First-principles data

We ran r2SCAN ΔSCF on r2SCAN+rVV10 geometries on a C atom (in C5H9N2, which has no bond to the surface; bonded to H, C and N; one of 2 alike) of reacted 1,3-dimethylimidazol-2-ylidene (turned into C5H9N2 (with H from the slab, with no bond to the surface)) on a-SiO2 with OH coverage of 4.1 nm⁻² (coverage 0.69 × 10¹⁴ cm⁻²) (remark: its lab check passed, but had no case like this; one small patch, and a learned potential made the glass; the surface is metastable, as it has a lower form; other products may be lower) and found that its core-level C 1s binding energy (from the vacuum level of the adsorbate-free surface, calibrated to one measured line) is 292.13 eV.
We ran HSE06 ΔSCF on r2SCAN+rVV10 geometries on a C atom (bonded to 2 H and 2 C) of intact adsorbed EtCOOH on hydroxylated monoclinic HfO2(-111) surface (2.3 terminal OH/nm², 2.3 bridging OH/nm²) (coverage 0.76 × 10¹⁴ cm⁻²) (remark: its lab check passed, but had no case like this; at best metastable, as a reacted form is lower) and found that its core-level C 1s binding energy (from the vacuum level of the adsorbate-free surface, calibrated to one measured line) is 290.86 eV.
When a C atom (in CH3; bonded to 3 H, and to 3 Mo of the surface; one of 2 alike) of the adsorbed product of the step AlMe2* → AlMe* + Me* (earlier: AlMe3 monomer dissociates at its bond to Me) on bare Mo(110) (coverage 0.89 per nm²) is calculated with PBEsol ΔSCF on r2SCAN+rVV10 geometries (remark: its lab check passed, but had no case like this; the product may have lower forms), the core-level C 1s binding energy (from the Fermi level, calibrated to one measured line) is 284.30 eV.
We ran PBEsol ΔSCF on r2SCAN+rVV10 geometries on a C atom (in CH3; bonded to 3 H, and to 3 Ru of the surface) of reacted AlMe2(OiPr) (split into C4H10AlO (on Ru) and CH3 (on Ru)) on bare Ru(0001) (coverage 0.99 per nm²) (remark: its lab check passed, but had no case like this; other products may be lower) and found that its core-level C 1s binding energy (from the Fermi level, calibrated to one measured line) is 284.27 eV.
When a C atom (in C3H9Si; bonded to 3 H and Si; one of 3 alike) of the adsorbed product of the step O-H* + SiMe3(NMe2) → O-SiMe3* + HNMe2 on Si(100)-(2×1):H,OH with one of each on every dimer and all OH along the same edge of the row (coverage 0.85 × 10¹⁴ cm⁻²) is calculated with PBEsol ΔSCF on r2SCAN+rVV10 geometries (remark: its lab check passed, but had no case like this; the product may have lower forms), the core-level C 1s binding energy (from the vacuum level of the adsorbate-free surface, calibrated to one measured line) is 288.61 eV.
When a C atom (bonded to H and 2 C; C-C 1.40 to 1.41 Å; one of 2 alike) of intact adsorbed ZrCp(NMe2)3 on pristine (0001) facet of α-phase Al2O3 (coverage 0.73 × 10¹⁴ cm⁻²) is calculated with r2SCAN ΔSCF on r2SCAN+rVV10 geometries (remark: its lab check passed, but had no case like this; partly dissociated, with a bond stretched by over 18%; at best metastable, as a reacted form is lower), the core-level C 1s binding energy (from the vacuum level of the adsorbate-free surface, calibrated to one measured line) is 289.46 eV.
We ran PBEsol ΔSCF on r2SCAN+rVV10 geometries on a C atom (in C2H3O; bonded to 3 H and C) of reacted acetic acid (split into C2H3O (on Ni and Si) and OH (on Si)) on bare, unpassivated NiSi(010) (space group No. 62, Pnma setting, b shortest) (coverage 0.89 × 10¹⁴ cm⁻²) (remark: its lab check passed, but had no case like this; the thin slab distorts; the surface is metastable, as it has a lower form; other products may be lower) and found that its core-level C 1s binding energy (from the Fermi level, calibrated to one measured line) is 284.28 eV.
We ran RPBE ΔSCF on r2SCAN+rVV10 geometries on a C atom (in C2H5Ga; bonded to 2 H, C and Ga) of reacted GaEt3 (split into C2H5Ga (on Rh) and 2 × C2H5 (on Rh)) on Rh(111) (clean surface) (coverage 1.01 × 10¹⁴ cm⁻²) (remark: its lab check passed, but had no case like this; other products may be lower) and found that its core-level C 1s binding energy (from the Fermi level, calibrated to one measured line) is 283.96 eV.